First-principles data

compound; space group; case; functional; computed VBM–CBM gap [eV]; measured
rhombohedral Al3MnO6; R3; -; GGA-PBE; 0.00; -
trigonal ordered MoSe0.5Te1.5; P3m1; +2% uniaxial deformation along [11-20]; GGA-PBEsol; 0.39; -
SrPbHf2O6; Amm2; -; GGA-PBEsol; 3.39; -
CrMoB8; C2/m; +2% biaxial strain in the (010) plane; GGA-PBE; 0.00; -
beta-CuCl; -; +2% biaxial strain parallel to (0001); GFN1-xTB (tight binding); 1.78; unstrained CuCl (F-43m): band gap 3.4 eV (0 K)
CuFeI4; Cm; -4.5% biaxial strain in the (001) plane; GGA-PBE; 0.00; -
trigonal GeSSe; P3m1; -2.4% biaxial strain in (0001), no Poisson relaxation; PBE+D3; 0.00; -
Sn4S2SeTe; Cmmm; -; WC; 0.00; -